Task: estimate the PBE+D3(BJ) result for SnSiO<sub>4</sub> (C2, No. 5) (under biaxial strain of +2.4% in the (010) plane).
Answer: effective mass of electrons 0.64 m_e